* Mg$_3$ZnO$_4$ (space group No. 139), density: 18, kelvin: 300, masses: electron 0.34 hole 3.21: py-sc-fermi log₁₀ of the hole density p (cm⁻³) at 300 K 15.8